MgIn2SiN4 (P21/m) was studied in r2SCAN, where its mass per unit volume equals 5.24 g/cc, its formation energy with respect to competing phases equals 349 meV per atom and its cohesive energy equals 4.18 eV per atom.
Experimentally, AgSbTe2 (Fm-3m) has a density of 7.12 g/cm³ (composition possibly Ag19Sb29Te52). Within r2SCAN+rVV10, trigonal AgSbTe₂ (P-3m1, trigonal) is found to have a mass per unit volume of 6.80 g/cc and a cohesive energy of 2.85 eV per atom.
HgInSe (R-3m) was studied in r2SCAN+rVV10, where its mass per unit volume equals 7.08 g/cc, its formation energy with respect to competing phases equals 71 meV per atom and its cohesive energy equals 2.38 eV per atom.
monoclinic ScInO₃ (C2/m, monoclinic) was studied in r2SCAN, where its mass per unit volume equals 5.46 g/cc and its cohesive energy equals 5.75 eV per atom.
monoclinic Cr₂SnO₅ (C2/c, monoclinic) was studied in r2SCAN+U+rVV10, where its mass per unit volume equals 5.83 g/cc and its formation energy with respect to competing phases equals 77 meV per atom.
Within r2SCAN+rVV10, Ga(HF2)F2 (P21/c) is found to have a mass per unit volume of 3.70 g/cc, a formation energy with respect to competing phases of 22 meV per atom and a cohesive energy of 3.99 eV per atom.
Within r2SCAN, hexagonal ScZrFe₃Ge (P6₃mc, hexagonal) is found to have a mass per unit volume of 6.95 g/cc, a formation energy with respect to competing phases of 50 meV per atom, a cohesive energy of 4.99 eV per atom and a total DOS at the Fermi energy of 0.53 per eV per atom.
Mg2Sc2Te5 (P4/mmm) was studied in r2SCAN+rVV10, where its mass per unit volume equals 5.07 g/cc, its formation energy with respect to competing phases equals 208 meV per atom, its cohesive energy equals 3.78 eV per atom and its total DOS at the Fermi energy equals 0.10 per eV per atom.
Within r2SCAN+rVV10, monoclinic Au₅BO₄ (P2/c, monoclinic) is found to have a mass per unit volume of 12.55 g/cc, a formation energy with respect to competing phases of 76 meV per atom, a cohesive energy of 4.32 eV per atom and a total DOS at the Fermi energy of 0.11 per eV per atom.
orthorhombic Ba₂GeO₃ (Pnma, orthorhombic) was studied in r2SCAN, where its mass per unit volume equals 5.94 g/cc, its formation energy with respect to competing phases equals 65 meV per atom and its cohesive energy equals 5.21 eV per atom.
In the lab, CoO (Fm-3m) shows a density of 6.438 g/cm³ (298 K). monoclinic CoO (C2/m, monoclinic) was studied in r2SCAN+U, where its mass per unit volume equals 6.42 g/cc and its formation energy with respect to competing phases equals 40 meV per atom.
Within r2SCAN, rhombohedral ScRhW₃O₁₂ (R-3, rhombohedral) is found to have a mass per unit volume of 4.73 g/cc, a formation energy with respect to competing phases of 38 meV per atom and a cohesive energy of 6.28 eV per atom.
triclinic NaBa₃Sr₆Gd₃PtTe₁₂ (P1, triclinic) was studied in r2SCAN, where its mass per unit volume equals 5.46 g/cc, its formation energy with respect to competing phases equals 96 meV per atom and its cohesive energy equals 4.22 eV per atom.
trigonal YMgCuAs₂ (P3m1, trigonal) was studied in r2SCAN+rVV10, where its mass per unit volume equals 5.33 g/cc, its formation energy with respect to competing phases equals 22 meV per atom and its cohesive energy equals 4.26 eV per atom.
hexagonal Nb₉PdAs₇ (P-6, hexagonal) was studied in r2SCAN, where its mass per unit volume equals 8.45 g/cc, its formation energy with respect to competing phases equals 36 meV per atom, its cohesive energy equals 5.51 eV per atom and its total DOS at the Fermi energy equals 0.43 per eV per atom.
As measured, Nb6Sn5 (Immm) has a density of 8.6 g/cm³. Within r2SCAN, Nb6Sn5 (P63/mmc) is found to have a mass per unit volume of 8.74 g/cc, a cohesive energy of 5.13 eV per atom and a total DOS at the Fermi energy of 0.519 per eV per atom.
Within r2SCAN, orthorhombic ReFeNi₂ (Pmmn, orthorhombic) is found to have a mass per unit volume of 12.33 g/cc, a formation energy with respect to competing phases of 185 meV per atom, a cohesive energy of 5.31 eV per atom and a total DOS at the Fermi energy of 0.89 per eV per atom.
tetragonal MnFe₅B₃ (I4/mcm, tetragonal) was studied in r2SCAN, where its mass per unit volume equals 7.12 g/cc, its formation energy with respect to competing phases equals 287 meV per atom, its cohesive energy equals 4.99 eV per atom and its total DOS at the Fermi energy equals 0.28 per eV per atom.
Ni3GeS5 (R-3m) was studied in r2SCAN+rVV10, where its mass per unit volume equals 4.65 g/cc, its formation energy with respect to competing phases equals 15 meV per atom and its cohesive energy equals 4.26 eV per atom.
monoclinic GeBAsO₆ (Cc, monoclinic) was studied in r2SCAN, where its mass per unit volume equals 4.15 g/cc, its formation energy with respect to competing phases equals 66 meV per atom and its cohesive energy equals 5.09 eV per atom.
Within r2SCAN, monoclinic Hf₂GeO₆ (P2₁/c, monoclinic) is found to have a mass per unit volume of 9.12 g/cc, a formation energy with respect to competing phases of 19 meV per atom and a cohesive energy of 6.87 eV per atom.
Within r2SCAN, rhombohedral KNdTc₂O₆ (R32, rhombohedral) is found to have a mass per unit volume of 6.48 g/cc and a formation energy with respect to competing phases of 0 meV per atom.
Within r2SCAN, triclinic CsNa₂YBi₂ (P1, triclinic) is found to have a mass per unit volume of 4.69 g/cc, a formation energy with respect to competing phases of 50 meV per atom and a cohesive energy of 2.62 eV per atom.
monoclinic MgPdV₂O₆ (C2/m, monoclinic) was studied in r2SCAN+U, where its mass per unit volume equals 4.45 g/cc, its formation energy with respect to competing phases equals 89 meV per atom and its total DOS at the Fermi energy equals 0.13 per eV per atom.
rhombohedral PtGaO₂ (R-3m, rhombohedral) was studied in r2SCAN, where its mass per unit volume equals 11.00 g/cc, its formation energy with respect to competing phases equals 32 meV per atom, its cohesive energy equals 4.95 eV per atom and its total DOS at the Fermi energy equals 0.12 per eV per atom.
rhombohedral ReRu₃Si₄ (R3, rhombohedral) was studied in r2SCAN, where its mass per unit volume equals 9.49 g/cc, its cohesive energy equals 6.19 eV per atom and its total DOS at the Fermi energy equals 0.438 per eV per atom.
WMnB (Fmmm) was studied in r2SCAN, where its mass per unit volume equals 12.15 g/cc, its formation energy with respect to competing phases equals 139 meV per atom, its cohesive energy equals 6.02 eV per atom and its total DOS at the Fermi energy equals 0.50 per eV per atom.
Within r2SCAN+rVV10, triclinic YBiCoS₅ (P-1, triclinic) is found to have a mass per unit volume of 5.33 g/cc, a formation energy with respect to competing phases of 71 meV per atom, a cohesive energy of 4.43 eV per atom and a total DOS at the Fermi energy of 0.07 per eV per atom.
monoclinic BiSc₂O₅ (P2₁/c, monoclinic) was studied in r2SCAN+rVV10, where its mass per unit volume equals 6.27 g/cc, its formation energy with respect to competing phases equals 26 meV per atom and its cohesive energy equals 6.01 eV per atom.
Within r2SCAN+U, Zn5Co2O8 (Cm) is found to have a mass per unit volume of 5.62 g/cc and a formation energy with respect to competing phases of 120 meV per atom.
Within r2SCAN, orthorhombic YNbO₃ (Pbcn, orthorhombic) is found to have a mass per unit volume of 5.98 g/cc, a formation energy with respect to competing phases of -29 meV per atom and a cohesive energy of 7.13 eV per atom.
Within r2SCAN+rVV10, monoclinic FeP₃N₆ (C2, monoclinic) is found to have a mass per unit volume of 3.47 g/cc, a formation energy with respect to competing phases of -29 meV per atom and a cohesive energy of 4.87 eV per atom.